Calculated properties

When the WCrN2 (11-20) surface (R3m, rhombohedral) (4.3 Å film) is calculated with HISS (remark: not the ground state), the net moment is 0.83 μB/atom.
We ran hybrid DFT (HSE06) on the (010) surface of Fe3Si4 (C2/m) (7.2 Å film) and found that its net moment is 1.08 μB/atom.
We ran DFT (LDA) on MnTl2Br6 (Fm-3m, cubic) and found that its net moment is 0.33 μB/atom.
When the Au8Co (100) surface (I4/mmm, tetragonal) (4.3 Å film) is calculated with DFT (r2SCAN) (remark: not the ground state), the net moment is 0.28 μB/atom.
When the VMgO3 (010) surface (Cmcm, orthorhombic) (5.1 Å film) is calculated with DFT (LDA), the net moment is 0.20 μB/atom.
We ran DFT-PBEsol on the (001) surface of Co2Ag2Cu (C2/m) (16.6 Å film) and found that its net moment is 0.67 μB/atom.
We ran DFT (r2SCAN) on the MnAgSe2 (11-20) surface (R3m, rhombohedral) (3.7 Å film) (remark: not the ground state) and found that its net moment is 1.00 μB/atom.
When the Co2YP2 (100) surface (P4/nmm, tetragonal) (5.8 Å film) is calculated with DFT (r2SCAN), the net moment is 0.27 μB/atom.
We ran hybrid DFT (HSE06) on the CuNi (100) surface (Pnma, orthorhombic) (7.0 Å film) and found that its net moment is 0.42 μB/atom.
We ran HSEsol on MnPt2Cu6 (C2/m) (remark: not the ground state) and found that its net moment is 0.50 μB/atom.
When the Ni3Pt2Co (010) surface (Cm, monoclinic) (7.9 Å film) is calculated with HISS, the net moment is 0.96 μB/atom.
When the (001) surface of FeZn2 (Cmcm) (10.5 Å film) is calculated with DFT-PBEsol, the net moment is 0.74 μB/atom.
We ran DFT-PBEsol on the AuCuO2 (10-10) surface (P6_3/mmc, hexagonal) (7.7 Å film) and found that its net moment is 0.00 μB/atom.
When the (100) surface of rutile VO2 (P42/mnm) (6.8 Å film) is calculated with DFT (r2SCAN), the net moment is 0.33 μB/atom.
When the FeMn4Ta5 (110) surface (P4/mmm, tetragonal) (4.3 Å film) is calculated with DFT (r2SCAN) (remark: doubtful), the net moment is 0.70 μB/atom.
We ran DFT (r2SCAN) on the CuCo3 (11-20) surface (R-3m, rhombohedral) (4.9 Å film) and found that its net moment is 1.42 μB/atom.
We ran DFT (r2SCAN) on Sc2FeRuCo4C2 (I4/mmm) and found that its net moment is 0.41 μB/atom.
When the (100) surface of MoCoNi2 (I4/mmm) (5.2 Å film) is calculated with DFT (r2SCAN), the net moment is 0.45 μB/atom.
When the (010) surface of MgMnBi2S4Cl2 (C2/m) (5.7 Å film) is calculated with hybrid DFT (HSE06) (remark: not the ground state), the net moment is 0.50 μB/atom.
When the Co3Ti (0001) surface (P6_3/mmc, hexagonal) (10.3 Å film) is calculated with r²SCAN+rVV10 (remark: doubtful), the net moment is 0.74 μB/atom.
We ran DFT (r2SCAN) on Ni3Co (Imm2, orthorhombic) and found that its net moment is 1.02 μB/atom. Measurements on Co0.25Ni0.75 (alloy, fcc, Fm-3m) find a saturation moment per atom of 0.876 μB (298 K).
We ran PBEsol+SOC on Ni2CoSr (R-3m, rhombohedral) and found that its net moment is 0.53 μB/atom.
We ran DFT (r2SCAN) on the (11-20) surface of YMnC2 (P63/mmc) (5.0 Å film) (remark: doubtful: the cells may differ in a second way, such as a distortion that only some of them made, so their differences needn't come from the stated change) and found that its net moment is 0.54 μB/atom.
When NaCl-type BiPu is calculated with PBEsol+SOC (remark: not the ground state), the net moment is 2.38 μB/atom.